Simulation summary

r2SCAN meta-GGA run on F8 Hg2 K1 Pd1 in No. 2 finished: mean Bader charge (K) = 0.90 e, mean Bader charge (Hg) = 1.33 e, mean Bader charge (Pd) = 1.62 e, mean Bader charge (F) = -0.65 e